Formula	System	Method	Remark	Polar displacement in the film's middle as a share of the bulk's (along the bulk's direction) [%]	Polar displacement of the cations relative to the anions in the film's middle (in-plane magnitude) [Å]	Polar displacement of the cations relative to the anions in the film's middle (toward the positive face) [Å]
Pca2_1 ZrO<sub>2</sub> (001) slab in vacuum (6 cation layers)	polar axis c, at +3% biaxial strain, with 1 × (OH⁻ added on the positive face and H⁺ added on the negative face) per 28 Å² cell	r2SCAN+rVV10	not checked against measurements	129	0.017	0.314
a free-standing (011) film of 8 cation layers cut from polar orthorhombic (Pca21) HfO2	polar axis c, with 1 × (O added as a peroxide) on each face per 37 Å² cell	r2SCAN+rVV10	not checked against measurements; it may have no barrier to the lower form; only metastable	44	0.142	0.057
a free-standing (001) film of 2 cation layers cut from polar orthorhombic (Pca21) Hf0.5Zr0.5O2	polar axis c, Hf and Zr in alternate planes, with 2 H2O taken up on each face and 1 × (H⁺ taken off on the positive face and H⁺ added on the negative face) per 26 Å² cell	r2SCAN+rVV10	not checked against measurements	111	0.028	0.321